First-principles data

Q: What does LDA give for orthorhombic Bi₃Na₃Zn₂ [No. 63]?
A: The cell volume per atom is 25.9 A^3/atom.

Task: estimate the PBE result for tetragonal B₂Nb₂Os₅Sn [No. 127].
Answer: cell volume per atom 13.9 A^3/atom

Task: estimate the r2SCAN+rVV10 result for rhombohedral Al₄CdS₈Tc [No. 160].
Answer: cell volume per atom 18.5 A^3/atom

Task: estimate the r²SCAN result for Ag2CrO2 [P-3m1].
Answer: cell volume per atom 13.0 A^3/atom